We ran ωB97M-V/SMD//B3LYP-D4 with no outer waters on [Sn(C₆H₅O₇)(H₂O)]− in water (distorted seesaw, singlet, ligand bound by 1 alcohol O and 2 carboxyl O, protonated at carboxyl O; ligand, in any protonation state: citrate) and found that its IAO charge on Sn is 1.12 e, its intrinsic atomic orbital charge on the citrate ligand is -2.19 e, its net IAO charge on the coordinated water molecule is 0.07 e and its max q_IAO(H) is 0.417 e. When [Sn(H₃SiO₄)(H₂O)₄]⁺(aq) (roughly square pyramidal, singlet, ligand bound by 1 O, protonated at O ×3; ligand, in any protonation state: silicate) is calculated with ωB97M-V/SMD//B3LYP-D4 with no outer waters, the IAO charge on Sn is 1.18 e, the H₃SiO₄ ligand group charge from intrinsic atomic orbital analysis is -0.64 e, the average net charge per water ligand from IAO population analysis is 0.12 e and the max q_IAO(H) is 0.432 e. We ran ωB97M-V/SMD//B3LYP-D4 with no outer waters on [SnF(OH)₄(H₂O)]− in water (S = 0 state in an octahedral environment) and found that its IAO charge on Sn is 1.97 e, its IAO partial charge on coordinated F is -0.71 e, its average net charge per OH⁻ ligand from IAO population analysis is -0.60 e, its net IAO charge on the coordinated water molecule is 0.15 e and its max q_IAO(H) is 0.432 e.